Calculated properties

With r²SCAN+rVV10, we obtain for a neutral ruthenium antisite on the selenium site (RuSe) (site 1 of 4) in monoclinic Ta3RuSe8 (Cm, No. 8) (24 atoms per supercell) a near-Fermi-level density of states (DOS, window half-width ≈ 0.4 eV) of 0.525 states/eV per atom. Calculations on the (110) face of Fe2NiGa inverse Heusler alloy (4.0 Å thin film) with r²SCAN yield a largest atomic spin magnetic moment of 3.039 μB. Calculations on the (010) face of monoclinic Y6P5As (C2/m, No. 12) (17.9 Å thin film) with r²SCAN+SOC yield a work function φ of 3.80 eV. With r²SCAN, we obtain for a neutral selenium vacancy defect (VSe) (next to 1 Y) in tetragonal CaYSe2F (P4/nmm, No. 129) (pure-element reservoirs, 30-atom supercell) an E_form of 2.86 eV.